DFT results

We ran r2SCAN on LuZn₂ [Imma] and found that its absolute value of the nuclear quadrupole coupling constant of zinc is 15.9 MHz and its highest nuclear quadrupole resonance frequency of zinc is 4.76 MHz.

We ran r2SCAN on AlMn₄V₃ [Pmmm] and found that its logarithmic volume derivative of the magnetic moment is 1.38 and its bulk modulus is 98.7 GPa.

We ran r2SCAN on B₆Fe₃Ni₂₀ [Fm-3m] and found that its nearest-neighbour Ni–B distance is 2.06 angstrom and its nearest-neighbour Fe–Ni distance is 2.37 angstrom.

We ran r2SCAN on Sr2Au6Al [Fm-3m] and found that its N_4d(EF) of Sr in states/(eV·Sr atom) is 0.35, its N_5d(EF) of Au in states/(eV·Au atom) is 0.048 and its N_3p(EF) of Al in states/(eV·Al atom) is 0.27.

When CsMnMo₂O₈ [C2/m] is calculated with r2SCAN+U, the average spin moment ms per Mn site including the moments it induces is 4 Bohr magnetons.

When MgPdRuSc [P4mm] is calculated with r2SCAN, the real part ε1 of the complex permittivity for 633 nm light is -8.0 and the absorptive part ε2 of the complex permittivity for 633 nm light is 16.

When ordered FrI₀.₇₅Cl₀.₂₅ [Cmmm] is calculated with r2SCAN+rVV10, the formation energy per atom is -1.80 eV per atom.

When PbFeZr(PO4)3 [R3c] is calculated with r2SCAN+U, the nearest-neighbour P–O distance is 1.53 angstrom, the nearest-neighbour Fe–O distance is 1.94 angstrom, the nearest-neighbour Zr–O distance is 2.06 angstrom and the nearest-neighbour Pb–O distance is 2.36 angstrom.

We ran r2SCAN+rVV10 on C10H9NO3S [P-1] and found that its absolute value of the nuclear quadrupole coupling constant of sulfur is 9.42 MHz and its highest nuclear quadrupole resonance frequency of sulfur is 4.75 MHz.

When AgMg₄ [I4/m] is calculated with r2SCAN, the principal EFG component Vzz at the Mg site is 0.39 ×10²¹ V/m², the ηQ(Mg) is 0.10, the absolute value of the nuclear quadrupole coupling constant of magnesium is 1.88 MHz, the highest nuclear quadrupole resonance frequency of magnesium is 0.564 MHz, the principal EFG component Vzz at the Ag site is -0.39 ×10²¹ V/m² and the ηQ(Ag) is 0.00.

We ran r2SCAN on Au₂Ba₂Ga [C2/m] and found that its real part ε1 of the complex permittivity for 633 nm light is -8.3 and its absorptive part ε2 of the complex permittivity for 633 nm light is 12.

When Co₂NiZn₈ [Immm] is calculated with r2SCAN, the principal EFG component Vzz at the Co site is 3.64 ×10²¹ V/m², the ηQ(Co) is 0.11, the absolute value of the nuclear quadrupole coupling constant of cobalt is 37.0 MHz, the highest nuclear quadrupole resonance frequency of cobalt is 7.92 MHz, the principal EFG component Vzz at the Ni site is 2.15 ×10²¹ V/m² and the ηQ(Ni) is 0.15.

When Ca₅Ge₂N₆ [C2/c] is calculated with HSE06, the calculated energy gap is 3.19 eV.

We ran r2SCAN on Mo₄Ti₂V₅ [C2/m] and found that its occupation n_3d per Ti atom is 2.9, its Ti 3d-band center vs. EF (occupied states) is -1.44 eV, its occupation n_3d per V atom is 3.9, its V 3d-band center vs. EF (occupied states) is -1.46 eV, its occupation n_4d per Mo atom is 5.5 and its Mo 4d-band center vs. EF (occupied states) is -2.02 eV.

When CaCl₈Mn₂Rb [P-3] is calculated with HSE06, the magnitude of the largest Mn magnetic moment within atomic spheres is 4.04 Bohr magnetons.

When Au₃NSr₆ [P2₁/c] is calculated with r2SCAN, the occupation n_5d per Au atom is 9.9, the Au 5d-band center vs. EF (occupied states) is -4.60 eV, the occupation n_2p per N atom is 4.9 and the N 2p-band center vs. EF (occupied states) is -2.00 eV.

When NiPdSrZn [R3m] is calculated with r2SCAN, the ρλ figure of merit along the worst transport axis is 26.7 ×10⁻¹⁶ Ω m².

When GaLa₂Pd₃Zn₄ [P-4m2] is calculated with r2SCAN, the calculated energy gap is 0.00 eV.

When NdNi₂Sb₂ [P4/nmm] is calculated with r2SCAN, the 400–700 nm absorption cross section per volume of a sphere in water in the small-particle limit is 17 μm²/μm³ and the 700–1350 nm absorption cross section per volume of a sphere in water in the small-particle limit is 6.5 μm²/μm³.

When CuTa₂O₆ (copper(II) tantalate) [P-1] is calculated with r2SCAN, the second-order elastic constant C44 is 72.2 GPa, the second-order elastic constant C55 is 52.5 GPa, the second-order elastic constant C66 is 53.7 GPa, the second-order elastic constant C14 is 9.3 GPa, the second-order elastic constant C15 is 38.5 GPa and the second-order elastic constant C16 is 13.9 GPa.

When Hg₃I₂S₂ [Imma] is calculated with r2SCAN+rVV10, the energy offset between the first and second valence bands is 0.00 eV.

When InPd₂Zn [P4/mmm] is calculated with r2SCAN, the unscreened Drude ħω_p is 7.20 eV, the smallest principal value of unscreened ħω_p is 6.91 eV, the lowest volume plasmon energy Ep is 11.45 eV, the LSPR quality factor −ε′/ε″ (λ = 633 nm) is 0.81, the solar absorptance αs (opaque) is 29 % and the fraction of daylight transmitted by a 10-nm-thick film is 50 %.

When CuPdTi₄ [P4/mmm] is calculated with r2SCAN, the N_3d(EF) of Ti in states/(eV·Ti atom) is 0.40, the N_4d(EF) of Pd in states/(eV·Pd atom) is 0.19 and the N_3d(EF) of Cu in states/(eV·Cu atom) is 0.050.

We ran r2SCAN+rVV10 on Cl₈I₃Sb [P-1] and found that its formation energy per atom is -0.60 eV per atom.